First-principles data

formula & symmetry & case & theory & result \\
\hline
ZnIn2Se4 & I-4 & - & DFT (PBEsol) & lowest optical phonon at the zone centre (negative if imaginary) 64.85 cm⁻¹ \\
Li$_2$AuGe & F$\bar{4}$3m & under uniaxial strain of +1.6% in the [001] direction & rSCAN & density of states within about 0.2 eV of the Fermi level 0.248 states/eV per atom; mean Fermi velocity 9.995 10⁵ m/s \\
ZrSnS$_4$ & Imma & at the lattice parameters of TiSnS$_4$ & DFT (PBE) & mean distance to the nearest neighbour 2.553 Å; mean distance from the Zr site to its 6 nearest neighbours 2.559 Å \\
CoCu & Cmmm & - & SevenNet-l3i5 (machine-learned potential) & lowest optical phonon at the zone centre (negative if imaginary) 113.8 cm⁻¹ \\